DFT results

Calculations on VBeCaN3 (space group P21, monoclinic) with hybrid DFT (HSE06) yield a theoretical min. direct gap of 2.98 eV and a volumetric mass density of 3.51 g/cm^3.

With hybrid DFT (HSE06), we obtain for Ag2Na2SiS4 (space group Fddd, orthorhombic) a theoretical min. direct gap of 2.50 eV.

With hybrid DFT (HSE06), we obtain for ZnNa4As2 (space group R-3m, rhombohedral) a theoretical min. direct gap of 1.38 eV.

With r²SCANh, we obtain for SnMgCa (space group F-43m, cubic) a theoretical min. direct gap of 1.98 eV and a volumetric mass density of 3.35 g/cm^3.